Compound, Space group, Case, Theory, Remark, Result
C2H3P, Cmc21, on the lattice of C2H3As, r²SCAN+D3(BJ), -, direction-averaged hole mass m_h (harmonic mean) 2.408 mₑ
Ge2W, "I4/mmm, #139", -, r²SCAN+SOC, doubtful: it includes the strain energy of another functional's geometry, ΔH_f 0.15 eV per atom
Sc4BSb2, I4/mmm, -2% biaxial strain in the (100) plane, r²SCAN, -, mean atomic volume 21.3 Å³ per atom
Nb2IrGa3, R-3m, -, OFR2, -, average DOS within approximately ±0.2 eV of the Fermi level 0.583 states/eV per atom
Sc2TeSe, "P4/mmm, #123", -, DFT-LDA, -, ΔH_f -1.41 eV per atom
NiAs-type ZrTe, "P6_3/mmc, #194", -, DFT-LDA, -, average DOS within approximately ±0.2 eV of the Fermi level 0.422 states/eV per atom
Tl2CdGeS4, I-42m, -, HSEsol, -, computed lowest direct band-gap energy E_dir 1.476 eV; direction-averaged hole mass m_h (harmonic mean) 0.707 mₑ
PdPt2NiGe2, "P3m1, #156", at 4.5 gigapascals, r²SCAN, -, volume change -2.618 %
FeIr3Ga2, P4/mmm, +1% biaxial strain in the (110) plane, PBEsol+DMFT, -, computed energy band gap 0.00 eV
AuInS2, "Pna2_1, #33", -, PET-OMat-S (machine-learned potential), -, mean atomic volume 26.4 Å³ per atom
NaAuTe2, "C2/m, #12", -, r²SCAN, -, shortest center-to-vertex distance in the Au coordination polyhedron 2.686 angstrom; maximum first-shell bond length around gold 2.686 angstrom
Sr2FeCrSe6, "Fm-3m, #225", -, GGA-PBEsol, -, mean atomic volume 22.9 Å³ per atom
ZrIrAs, "P4_2/mmc, #131", -, r²SCAN, -, computed energy band gap 0.00 eV
InNbO4, "P2/c, #13", "+1.5% strain along [010], no Poisson relaxation", GGA-PBEsol, doubtful, direction-averaged hole mass m_h (harmonic mean) 2.001 mₑ
LiTiCoSn, "F-43m, #216", -, GGA-PBEsol, -, frequency of the lowest Γ-point optical mode (negative values denote imaginary frequencies) 209.8 cm^-1; mean high-frequency relative permittivity 22.91; isotropically averaged refractive index n(λ → ∞) 4.786; refractive index difference n_e − n_o 0.000
IrCuS4, "P2/m, #10", -, r²SCAN+D3(BJ)-ATM+SOC, -, mean atomic volume 17.5 Å³ per atom
Ti2C, P-3m1, -, PET-MAD-S 1.6 (machine-learned potential), -, mean atomic volume 13.2 Å³ per atom
Nb5Ag, "Cmmm, #65", -0.8% strain applied along the [001] axis, SevenNet-l3i5 (machine-learned potential), -, ΔE vs. the undeformed cell 0.181 meV per atom; applied uniaxial stress (σ > 0 for tension) -0.400 GPa
V5ZnC2, "Immm, #71", -, r²SCAN, -, crystallographic density D_x 6.333 g/cm^3; ⟨d_NN⟩ 2.155 angstrom; a-axis length 3.077 angstrom; unit-cell parameter b 5.353 angstrom; cell length c 10.95 angstrom; ⟨d⟩ from the Zn site to its 12 NNs 2.728 angstrom
CePd2Al3In5, "Cm, #8", "biaxial ε_∥ = -1.5%, (100) plane", GGA-PBEsol, -, a-axis length 12.27 angstrom; unit-cell parameter b 4.607 angstrom; cell length c 9.254 angstrom; crystallographic density D_x 7.485 g/cm^3; ⟨d_NN⟩ 2.672 angstrom; shortest center-to-vertex distance in the Al coordination polyhedron 2.489 angstrom
UTi2, "Fd-3m, #227", -, SevenNet-0 (machine-learned potential), -, frequency of the lowest Γ-point optical mode (negative values denote imaginary frequencies) -120.9 cm^-1
Pd3Co7, "C2/m, #12", -, EAM (force field), -, Hill shear modulus 58.33 GPa; VRH-averaged elastic modulus E 157.8 GPa; Voigt-Reuss-Hill Poisson ratio ν_VRH 0.352; polycrystalline longitudinal sound velocity 5.124 km s⁻¹; transverse elastic wave velocity in the polycrystal 2.446 km s⁻¹; Debye characteristic temperature from elastic data 353.2 K
γ-PbGe4O9, -, +1.2% strain applied along the [100] axis, r²SCAN, -, computed energy band gap 4.31 eV
SrAg2S2, "I4_1/amd, #141", +0.75% strain applied along the [100] axis, GGA-PBEsol, -, direction-averaged hole mass m_h (harmonic mean) 0.412 mₑ; ΔE vs. the undeformed cell 0.198 meV per atom; applied uniaxial stress (σ > 0 for tension) 0.442 GPa